Formula; Functional; γ_int [J m-2]
Pt/Si(111) interface; r2SCAN meta-GGA; -3.44
TiGe2/GaAs(001) interface; r2SCAN meta-GGA; 0.863
SrSi/SiGe(110) interface; r2SCAN meta-GGA; 0.498
NiGa on ZnSe(110); r2SCAN meta-GGA; 1.10
Ho/GaAs(001) interface; r2SCAN meta-GGA; -3.41
Y3Si5 on ZnSe(110); r2SCAN meta-GGA; -0.505
Mo2C/GaAs(001) interface; r2SCAN meta-GGA; 1.79
NbSi2 on InGaP2(001); r2SCAN meta-GGA; 1.27